film of rhombohedral GeTe(11$\bar{2}$0) on t-ZrO$_2$(001) by r²SCAN+rVV10 => ideal work of separation (W$_{sep}$) 0.340 J m-2, minimum interfacial distance 2.22 angstrom, potential step due to the interface dipole 0.0960 eV
film of cubic ScPt(110) on high-temperature BaSiO$_3$(001) by r²SCAN+rVV10 (remark: this method failed a lab check: work of separation) => ideal work of separation (W$_{sep}$) 1.47 J m-2
trigonal TiTe$_2$(0001) on cubic GaN(111)A by r²SCAN+rVV10 with HSE06 band edges (remark: this method failed a lab check: a barrier's change between two metals on one substrate) => Schottky barrier to the conduction band 0.161 eV, Schottky barrier to the valence band 2.84 eV
P63/mmc WSe2(0001) on Imma MgB7(011) by r²SCAN+rVV10 with HSE06 band edges => VBO (film relative to the substrate) 0.0738 eV, CBO (film relative to the substrate) -0.664 eV
film of hexagonal WB$_2$(0001) on monoclinic LuNbO$_4$(110) by r²SCAN+rVV10 (remark: this method failed a lab check: work of separation) => ideal work of separation (W$_{sep}$) 1.35 J m-2
rhombohedral MgAl$_2$Se$_4$(0001) with a trigonal La$_2$O$_3$(0001) overlayer by r²SCAN+rVV10 with HSE06 band edges => VBO (film relative to the substrate) -0.905 eV, CBO (film relative to the substrate) 2.41 eV
GeSi7 (space group P-43m) by DFT-r2SCAN => rigidity modulus 67 GPa, E-modulus 163 GPa
film of rhombohedral NaLuS$_2$(10$\bar{1}$4) on tetragonal CuInSe$_2$(110) by r²SCAN+rVV10 => ideal work of separation (W$_{sep}$) 0.562 J m-2, minimum interfacial distance 2.32 angstrom, potential step due to the interface dipole -1.06 eV
C2/m TaAs2(100) on I4/mcm Ta2Ni(110), fit 4 by r²SCAN+rVV10 => ideal work of separation (W$_{sep}$) 4.18 J m-2, minimum interfacial distance 2.46 angstrom, junction contact potential 0.965 eV
film of hexagonal PbI$_2$(0001) [4H polytype] on rhombohedral RbSmO$_2$(0001), fit 2 by r²SCAN+rVV10 => ideal work of separation (W$_{sep}$) 0.198 J m-2, minimum interfacial distance 3.57 angstrom, potential step due to the interface dipole 2.18 eV
film of monoclinic ScTaO$_4$(010) on hexagonal GaN(10$\bar{1}$0) by r²SCAN+rVV10 => ideal work of separation (W$_{sep}$) 2.04 J m-2, minimum interfacial distance 1.95 angstrom, potential step due to the interface dipole -0.762 eV
film of face-centered cubic Pd(111) on hexagonal InGaO$_3$(0001) by r²SCAN+rVV10 (remark: this method failed a lab check: work of separation) => ideal work of separation (W$_{sep}$) 1.15 J m-2
P63/mmc Nb2GaC(0001) on Fd-3m LuIr2(111) by r²SCAN+rVV10 => ideal work of separation (W$_{sep}$) 5.62 J m-2, minimum interfacial distance 2.69 angstrom, junction contact potential -0.626 eV
arsenene/GeH van der Waals heterostructure by r²SCAN+rVV10 with HSE06 band edges (remark: this method failed a lab check: barrier for holes) => VBO (bottom layer relative to the top layer) 0.567 eV
cubic FeNi$_3$(110) on C-type Lu$_2$O$_3$(110) by r²SCAN+rVV10 with HSE06 band edges (remark: this method failed a lab check: a barrier's change between two metals on one substrate) => Schottky barrier to the conduction band 1.77 eV, Schottky barrier to the valence band 3.95 eV
In0.875Ga0.125As/Al0.625Ga0.375Sb on InP0.6875Sb0.3125(001) by HSE06+SOC => CBO (second layer relative to the first layer) 1.37 eV, VBO (first layer relative to the second layer) -0.345 eV, theoretical energy gap of the first layer 0.256 eV, theoretical energy gap of the second layer 1.28 eV